First-principles data

When an In atom (bonded to 6 O; 3.58 Å from the defect) at an O vacancy (charge +2; the missing O was bonded to 4 In; nearest metals In at 2.2 Å, In at 2.5 Å, In at 2.9 Å, In at 3.0 Å and In at 3.6 Å) in amorphous In2O3 (a-In2O3) is calculated with r2SCAN (remark: such values missed their lab check, which had only other elements; a learned potential made the glass), the ¹¹⁵In quadrupole coupling C_Q (eQV_zz/h) is -156 MHz and the EFG asymmetry parameter η is 0.46.